compound; space group; functional; remark; E_mix (ref. HgSbO2I and HgPO2I, both P21/m) [meV/atom]
Hg2SbPO4I2; Pm; r2SCAN+rVV10; doubtful: the cell and its end members may not have kept one structure; 20.30